Task: estimate the r2SCAN meta-GGA result for Ga4Ta2Hf (I4/mmm, no. 139).
Answer: density 11.60 g/cm³, energy above competing phases 46 meV/atom, cohesive energy 5.15 eV/atom and states at Fermi level 0.22 per eV per atom

Task: estimate the r2SCAN+U result for Ba3PdV4P8O32 (C2/m, no. 12).
Answer: density 3.94 g/cm³ and energy above competing phases 38 meV/atom

Q: What does r2SCAN meta-GGA give for Zn5O4F2 (Cm)?
A: The density is 4.92 g/cm³, the energy above competing phases is 122 meV/atom and the cohesive energy is 3.64 eV/atom.

Task: estimate the r2SCAN+rVV10 result for PbO (Aem2).
Answer: density 9.70 g/cm³, energy above competing phases 14 meV/atom and cohesive energy 4.23 eV/atom
Experiment gives PbO (phase not stated) a density of 9.13 g/cm³ and a cohesive energy of 661.5 kJ/mol (298.15 K, atomisation enthalpy at 298 K).

Q: What does r2SCAN meta-GGA give for Na3TeF (Pm-3m)?
A: The density is 3.52 g/cm³, the energy above competing phases is -1 meV/atom and the cohesive energy is 3.13 eV/atom.

Task: estimate the r2SCAN+rVV10 result for K2Zr2W13Bi2 (P4/nmm).
Answer: density 11.38 g/cm³, energy above competing phases 113 meV/atom, cohesive energy 6.78 eV/atom and states at Fermi level 0.40 per eV per atom

Q: What does r2SCAN+D4 give for Sb3AsI12Br8Cl24 (P-1, no. 2)?
A: The density is 3.56 g/cm³ and the energy above competing phases is 18 meV/atom.

Q: What does r2SCAN meta-GGA give for Na2La2V2SiO10 (I4/mmm)?
A: The density is 5.23 g/cm³ and the cohesive energy is 6.06 eV/atom.

Q: What does r2SCAN meta-GGA give for OsFe6Re4Ta2 (R-3m, no. 166)?
A: The density is 15.50 g/cm³, the energy above competing phases is 185 meV/atom, the cohesive energy is 6.31 eV/atom and the states at Fermi level is 0.92 per eV per atom.

Task: estimate the r2SCAN meta-GGA result for ScBi2LuO8 (C2/c, no. 15).
Answer: density 8.28 g/cm³, energy above competing phases 12 meV/atom and cohesive energy 5.13 eV/atom

Q: What does r2SCAN+rVV10 give for Na2Zn11S12 (P-4m2)?
A: The density is 3.96 g/cm³, the energy above competing phases is 14 meV/atom and the cohesive energy is 3.31 eV/atom.

Q: What does r2SCAN meta-GGA give for zinc uranate (P21/c, no. 14)?
A: The density is 7.74 g/cm³, the energy above competing phases is 18 meV/atom and the cohesive energy is 5.74 eV/atom.

Task: estimate the r2SCAN meta-GGA result for Sc6Se5 (C2/m, no. 12).
Answer: density 4.72 g/cm³, energy above competing phases 58 meV/atom, cohesive energy 4.96 eV/atom and states at Fermi level 0.56 per eV per atom

Q: What does r2SCAN meta-GGA give for Zn4CuS4Br (P213, no. 198)?
A: The density is 4.38 g/cm³, the energy above competing phases is 61 meV/atom and the cohesive energy is 3.11 eV/atom.

Task: estimate the r2SCAN meta-GGA result for CuSrSi (P63/mmc, no. 194).
Answer: density 4.39 g/cm³, cohesive energy 3.84 eV/atom and states at Fermi level 0.607 per eV per atom

Q: What does r2SCAN meta-GGA give for tricopper antimonide (P21/c, no. 14)?
A: The density is 7.67 g/cm³, the energy above competing phases is 71 meV/atom, the cohesive energy is 3.49 eV/atom and the states at Fermi level is 0.35 per eV per atom.

Task: estimate the r2SCAN meta-GGA result for Mn2Sc3In2Ti4N8 (P-3m1).
Answer: density 5.76 g/cm³, energy above competing phases 27 meV/atom, cohesive energy 5.79 eV/atom and states at Fermi level 0.34 per eV per atom

Task: estimate the r2SCAN meta-GGA result for Pt5TiSi (P4/mmm, no. 123).
Answer: density 16.40 g/cm³, energy above competing phases -29 meV/atom, cohesive energy 6.29 eV/atom and states at Fermi level 0.20 per eV per atom

Task: estimate the r2SCAN meta-GGA result for Ta2K4Se9 (P2/c, no. 13).
Answer: density 3.91 g/cm³ and cohesive energy 3.86 eV/atom

Q: What does r2SCAN+rVV10 give for La4Sb2O (I4/mmm)?
A: The density is 6.72 g/cm³, the energy above competing phases is 78 meV/atom, the cohesive energy is 5.37 eV/atom and the states at Fermi level is 0.74 per eV per atom.

Task: estimate the r2SCAN meta-GGA result for Zr8C2O (C2/m, no. 12).
Answer: density 6.40 g/cm³, energy above competing phases 62 meV/atom, cohesive energy 6.68 eV/atom and states at Fermi level 0.48 per eV per atom

Q: What does r2SCAN+rVV10 give for ZnHgMg34Se36 (P-3m1, no. 164)?
A: The density is 4.46 g/cm³, the energy above competing phases is 31 meV/atom and the cohesive energy is 3.63 eV/atom.

Task: estimate the r2SCAN meta-GGA result for Mo2Ti4KN7 (P-3m1, no. 164).
Answer: density 5.96 g/cm³, cohesive energy 5.91 eV/atom and states at Fermi level 0.282 per eV per atom

Task: estimate the r2SCAN+rVV10 result for RbTaN2 (P4/nmm).
Answer: density 6.90 g/cm³ and cohesive energy 5.71 eV/atom

Task: estimate the r2SCAN meta-GGA result for NbTaK2O6 (P4mm, no. 99).
Answer: density 5.80 g/cm³, energy above competing phases 2 meV/atom and cohesive energy 6.16 eV/atom

Task: estimate the r2SCAN meta-GGA result for AgY6Lu5O18 (Cm, no. 8).
Answer: density 6.98 g/cm³, energy above competing phases 69 meV/atom and cohesive energy 6.84 eV/atom

Q: What does r2SCAN meta-GGA give for BiSb3O6 (Pnma)?
A: The density is 6.20 g/cm³, the energy above competing phases is 17 meV/atom and the cohesive energy is 4.07 eV/atom.

Task: estimate the r2SCAN+rVV10 result for IrCsTe2 (R-3m, no. 166).
Answer: density 7.94 g/cm³, energy above competing phases 68 meV/atom and cohesive energy 3.96 eV/atom

Q: What does r2SCAN meta-GGA give for AlTaCo2 (P63/mmc, no. 194)?
A: The density is 10.01 g/cm³, the energy above competing phases is 183 meV/atom, the cohesive energy is 5.57 eV/atom and the states at Fermi level is 0.11 per eV per atom.

Task: estimate the r2SCAN+rVV10 result for VGa2Al (I4/mmm).
Answer: density 6.39 g/cm³, cohesive energy 3.93 eV/atom and states at Fermi level 0.165 per eV per atom

Q: What does r2SCAN+U give for barium nickelate (Pnma, no. 62)?
A: The density is 6.12 g/cm³ and the energy above competing phases is -70 meV/atom.

Q: What does r2SCAN meta-GGA give for K2Na2GaVN4 (P2/c)?
A: The density is 3.25 g/cm³ and the cohesive energy is 3.54 eV/atom.